B2GP-PLYP-D3(BJ)//ωB97X-D3(BJ) gives the gas-phase dissociative electron attachment e⁻ + AsH2(OSiMe3) → AsH(OSiMe3)⁻ + H (remark: not checked against measurements) a thermochemical threshold energy at 0 K of 1.76 eV.
CCSD(T)//ωB97X-D3(BJ) predicts that the gas-phase ion-pair formation e⁻ + Sb(SiMe3)2 → Sb(SiMe3)⁻ + SiMe3⁺ + e⁻ (remark: not checked against measurements) has a thermochemical threshold energy at 0 K of 7.22 eV.